{"formula": "Sc₂SbFeO₆", "sg": "Cm", "xc": "GGA-PBE", "remark": "doubtful: it includes the strain energy of another functional's geometry", "ΔE_f [eV per atom]": -2.27}
{"formula": "Hf3GeO8", "sg": "Cmmm", "xc": "GGA-PBE", "remark": "doubtful: it includes the strain energy of another functional's geometry", "ΔE_f [eV per atom]": -2.84}
{"formula": "Cd₂Zn₂SeTe₃", "sg": "R3m", "xc": "GGA-PBE", "ΔE_f [eV per atom]": -0.49}
{"formula": "Zn₃GeO₄", "sg": "R3m", "xc": "GGA-PBE", "remark": "doubtful: it includes the strain energy of another functional's geometry", "ΔE_f [eV per atom]": -1.23}
{"formula": "NbWCN", "sg": "Pm", "xc": "r2SCAN+rVV10", "remark": "doubtful: it includes the strain energy of another functional's geometry", "ΔE_f [eV per atom]": -0.44}
{"formula": "Pd₄MnMgLi₂", "sg": "R3̄m", "xc": "GGA-PBE", "remark": "doubtful: it includes the strain energy of another functional's geometry", "ΔE_f [eV per atom]": -0.50}
{"formula": "Nb₃HfO₈", "sg": "C222", "xc": "GGA-PBEsol", "ΔE_f [eV per atom]": -2.81}
{"formula": "PbTaCSn", "sg": "P3m1", "xc": "GGA-PBEsol", "ΔE_f [eV per atom]": 0.78}